monoclinic PbHfSr$_{2}$O$_{6}$ (010) surface (space group P2$_{1}$/c, no. 14), 11.8-Å-thick slab by HSE06 => ionization energy 6.98 eV
tetragonal SnGe$_{2}$ (001) surface (space group I4$_{1}$/amd, no. 141), hydrogen-terminated film, 13.5 Å thick by LDA => ionization energy 4.29 eV
tetragonal Zn$_{2}$SnCdTe$_{4}$ (100) surface (space group I$\bar{4}$, no. 82), 9.8-Å-thick slab by PBEsol => ionization energy 5.04 eV
monoclinic Y$_{4}$N$_{2}$Te$_{3}$ (010) surface (space group C2/m, no. 12), 4.0-Å-thick slab by HLE16 => ionization energy 6.56 eV
monoclinic SnVS$_{4}$ (space group C2/m, no. 12), two-dimensional structure, 2-layer stack by HISS => ionization energy 7.01 eV
Bi2O3 (space group Pbcn), (010) surface, 5.2 Å film by HSE06 => ionization energy 5.70 eV
Sn4GeSe10 (space group C2/m), sheet, 1 layer by r²SCAN+D3(BJ)-ATM => ionization energy 6.22 eV
Ag2Cu3F8 (space group C2/m), (110) surface, 10.2 Å film by PBEsol+U => ionization energy 6.83 eV